| Formula | Symmetry | Theory | Result |
|---|---|---|---|
| ScZr2NiCu2Al3 | Amm2, orthorhombic | r²SCAN | average net Bader charge per Sc atom 1.55 e; average net Bader charge per Zr atom 1.44 e; average net Bader charge per Ni atom -2.96 e; average net Bader charge per Cu atom -2.14 e; average net Bader charge per Al atom 0.94 e |
| Ca2Ni3GaGe4 | P-4m2, tetragonal | r²SCAN | average net Bader charge per Ca atom 1.39 e; average net Bader charge per Ni atom -0.44 e; average net Bader charge per Ga atom 0.15 e; average net Bader charge per Ge atom -0.40 e |
| ScNiPdSn | F-43m | r²SCAN | average net Bader charge per Sc atom 1.57 e; average net Bader charge per Ni atom -0.59 e; average net Bader charge per Pd atom -1.00 e; average net Bader charge per Sn atom 0.02 e |
| Ca3Mg7Ir4 | C2/m, monoclinic | r²SCAN | average net Bader charge per Ca atom 1.35 e; average net Bader charge per Mg atom 1.39 e; average net Bader charge per Ir atom -3.45 e |
| YTaRh2Sb2 | Pmn21, orthorhombic | r²SCAN | average net Bader charge per Y atom 1.67 e; average net Bader charge per Ta atom 1.46 e; average net Bader charge per Rh atom -1.23 e; average net Bader charge per Sb atom -0.34 e |
| Ni2NbBO6 | Pnma, orthorhombic | r2SCAN+U | average net Bader charge per Ni atom 1.37 e; average net Bader charge per Nb atom 2.83 e; average net Bader charge per B atom 2.42 e; average net Bader charge per O atom -1.33 e |
| NaIn2UI6 | R3, rhombohedral | r2SCAN+U | average net Bader charge per Na atom 0.88 e; average net Bader charge per In atom 0.67 e; average net Bader charge per U atom 1.88 e; average net Bader charge per I atom -0.68 e |
| niggliite (PtSn) | - | r²SCAN | average net Bader charge per Pt atom -0.92 e; average net Bader charge per Sn atom 0.92 e |
| La2MgGaS5 | Cmc21, orthorhombic | r²SCAN | average net Bader charge per La atom 1.84 e; average net Bader charge per Mg atom 1.70 e; average net Bader charge per Ga atom 1.17 e; average net Bader charge per S atom -1.31 e |
| YZr7 | Fm-3m, cubic | r²SCAN | average net Bader charge per Y atom 1.00 e; average net Bader charge per Zr atom -0.14 e |
| Cs2AlF6 | Fm-3m, cubic | r²SCAN | average net Bader charge per Cs atom 0.94 e; average net Bader charge per Al atom 2.63 e; average net Bader charge per F atom -0.75 e |
| Ba2MgSi2O7 | P-421m | r²SCAN | average net Bader charge per Ba atom 1.64 e; average net Bader charge per Mg atom 1.76 e; average net Bader charge per Si atom 3.30 e; average net Bader charge per O atom -1.66 e |
| C10H7N3 | P-1, triclinic | r2SCAN+rVV10 | average net Bader charge per C atom 0.32 e; average net Bader charge per H atom 0.08 e; average net Bader charge per N atom -1.25 e |
| LaNbSi | P4/nmm, tetragonal | r²SCAN | average net Bader charge per La atom 1.13 e; average net Bader charge per Nb atom 0.53 e; average net Bader charge per Si atom -1.67 e |
| Ce2CrN3 | Immm, orthorhombic | r²SCAN | average net Bader charge per Ce atom 1.89 e; average net Bader charge per Cr atom 1.03 e; average net Bader charge per N atom -1.60 e |
| NbRh3Zn2 | P4/mmm, tetragonal | r²SCAN | average net Bader charge per Nb atom 1.42 e; average net Bader charge per Rh atom -0.74 e; average net Bader charge per Zn atom 0.39 e |
| BaCe2NiS5 | I4/mcm, tetragonal | r²SCAN | average net Bader charge per Ba atom 1.53 e; average net Bader charge per Ce atom 1.87 e; average net Bader charge per Ni atom 0.72 e; average net Bader charge per S atom -1.20 e |
| La5AuGa4 | P4/mmm, tetragonal | r²SCAN | average net Bader charge per La atom 1.26 e; average net Bader charge per Au atom -1.43 e; average net Bader charge per Ga atom -1.21 e |
| Cu3HfTe4 | P-43m, cubic | r2SCAN+rVV10 | average net Bader charge per Cu atom 0.10 e; average net Bader charge per Hf atom 1.70 e; average net Bader charge per Te atom -0.50 e |
| BaYCuTeSe2 | Cmcm | r2SCAN+rVV10 | average net Bader charge per Ba atom 1.44 e; average net Bader charge per Y atom 1.92 e; average net Bader charge per Cu atom 0.21 e; average net Bader charge per Te atom -1.08 e; average net Bader charge per Se atom -1.24 e |
| Na4LiCe3S8 | R-3m | r²SCAN | average net Bader charge per Na atom 0.87 e; average net Bader charge per Li atom 0.92 e; average net Bader charge per Ce atom 1.96 e; average net Bader charge per S atom -1.28 e |
| SrCaGe | P-62m | r²SCAN | average net Bader charge per Sr atom 1.29 e; average net Bader charge per Ca atom 1.28 e; average net Bader charge per Ge atom -2.57 e |
| LiSc2Cl6 | R3 | r²SCAN | average net Bader charge per Li atom 0.92 e; average net Bader charge per Sc atom 1.82 e; average net Bader charge per Cl atom -0.76 e |
| Na4ThS4 | C2/m, monoclinic | r2SCAN+rVV10 | average net Bader charge per Na atom 0.85 e; average net Bader charge per Th atom 2.36 e; average net Bader charge per S atom -1.44 e |
| Hf3Ni7Si4 | C2/m, monoclinic | r²SCAN | average net Bader charge per Hf atom 1.71 e; average net Bader charge per Ni atom -0.56 e; average net Bader charge per Si atom -0.29 e |
| C12H20Ge2O2 | P21/c, monoclinic | r2SCAN+rVV10 | average net Bader charge per Ge atom 1.59 e; average net Bader charge per H atom 0.04 e; average net Bader charge per C atom -0.14 e; average net Bader charge per O atom -1.15 e |
| MoFe4Pt | F-43m, cubic | r²SCAN | average net Bader charge per Mo atom 0.68 e; average net Bader charge per Fe atom 0.09 e; average net Bader charge per Pt atom -1.05 e |
| MgMnIr2 | P4/mmm, tetragonal | r²SCAN | average net Bader charge per Mg atom 1.62 e; average net Bader charge per Mn atom 0.91 e; average net Bader charge per Ir atom -1.27 e |
| CaAl2S4 | Pnma, orthorhombic | r²SCAN | average net Bader charge per Ca atom 1.55 e; average net Bader charge per Al atom 2.36 e; average net Bader charge per S atom -1.56 e |
| Ag5SbS4 | Immm | r²SCAN | average net Bader charge per Ag atom 0.40 e; average net Bader charge per Sb atom 1.30 e; average net Bader charge per S atom -0.83 e |
| Zr4NbAl3 | C2/m, monoclinic | r²SCAN | average net Bader charge per Zr atom 0.86 e; average net Bader charge per Nb atom -0.05 e; average net Bader charge per Al atom -1.14 e |
| CsTl2CeBr6 | P21/c, monoclinic | r2SCAN+U | average net Bader charge per Cs atom 0.87 e; average net Bader charge per Tl atom 0.71 e; average net Bader charge per Ce atom 2.00 e; average net Bader charge per Br atom -0.71 e |